Simulation summary

Formula & Symmetry & Case & Theory & Remark & Result \\
\hline
monoclinic TiZrMgO$_{5}$ & Cm, no. 8 & neutral vacancy on the O sublattice (site 5 of 10), 48-atom supercell, referenced to the pure elements & SevenNet-l3i5+D3(BJ) (machine-learned potential) & - & defect formation energy 5.45 eV \\
trigonal In$_{6}$N$_{4}$PAs & P3m1, no. 156 & neutral vacancy on the In sublattice (site 3 of 6), simulation box of 36 atoms & DFT (r2SCAN) & - & calculated highest occupied to lowest unoccupied eigenvalue gap 0.000 eV \\
In2Ga2P3As & R3m & neutral P vacancy (site 3 of 6), 48-atom cell, from the pure elements & r2SCAN+rVV10 & doubtful: it includes the strain energy of another functional's geometry & defect formation energy 3.13 eV \\
orthorhombic Mo$_{4}$N$_{3}$ & Imm2, no. 44 & - & hybrid DFT (HSE06) & - & density of states within about 0.4 eV of the Fermi energy 0.326 states/eV per atom \\